First-principles data

Ba2FO3Sc in P4/nmm, No. 129 by r2SCAN+D3(BJ)-ATM -> average high-frequency dielectric constant 3.620, n_avg (long-wavelength limit, mean over directions) 1.903, extraordinary minus ordinary refractive index -0.050
AsBr5Rb2 in I4mm, No. 107 by PBEsol+D3(BJ) -> average high-frequency dielectric constant 3.476, n_avg (long-wavelength limit, mean over directions) 1.865, extraordinary minus ordinary refractive index -0.209
MgCdZnO3 in P-3m1, -1% uniaxial strain along [0001] by DFT (PBEsol) (remark: doubtful) -> average high-frequency dielectric constant 5.061, n_avg (long-wavelength limit, mean over directions) 2.250
As2BeCs2K2 in R-3m, No. 166 by DFT (PBEsol) (remark: doubtful) -> average high-frequency dielectric constant 5.024, directionally averaged lattice thermal conductivity κL at 300 K 0.586 W/mK, lattice thermal conductivity perpendicular to the c axis at 300 K 0.647 W/mK, c-axis lattice thermal conductivity at 300 K 0.464 W/mK, Tr(κL)/3 at 300 K with zero isotopic mass variance 0.586 W/mK, n_avg (long-wavelength limit, mean over directions) 2.241
KS5Tl in Cm, No. 8, lattice fixed to that of RbTlS5 by HLE16 -> average high-frequency dielectric constant 3.454, n_avg (long-wavelength limit, mean over directions) 1.859
Fr2NaGaF6 in Fm-3m by N12 -> average high-frequency dielectric constant 2.339, n_avg (long-wavelength limit, mean over directions) 1.529, extraordinary minus ordinary refractive index 0.000
As2Ga5P3 in R3m, No. 160 by DFT (PBEsol) (remark: doubtful) -> average high-frequency dielectric constant 11.73, directionally averaged lattice thermal conductivity κL at 300 K 32.32 W/mK, lattice thermal conductivity perpendicular to the c axis at 300 K 36.16 W/mK, c-axis lattice thermal conductivity at 300 K 24.65 W/mK, Tr(κL)/3 at 300 K with zero isotopic mass variance 33.24 W/mK, n_avg (long-wavelength limit, mean over directions) 3.425
Cs2KIn2I5 in C2/m by DFT (PBEsol) -> average high-frequency dielectric constant 4.217, n_avg (long-wavelength limit, mean over directions) 2.054